Within r²SCAN-L, half-Heusler ZrCoAs is found to have an enthalpy of formation of -0.87 eV per atom.